Within harmonic transition-state theory on rev-vdW-DF2, the reaction CH3CH(CH3)OH* → CH3CH(CH3)O* + H* on Mo(110) precovered with 2.9 (CH3)3CN per nm² (1.75 nm² cell) (remark: this method missed its lab check on clean surfaces' barriers; any barrier to entering the layer is left out; may be too fast, as any rise to the separated fragments isn't counted) is found to have a log10(reaction probability per collision from the gas) at 300 °C, site blocking by the layer ignored of -1.5.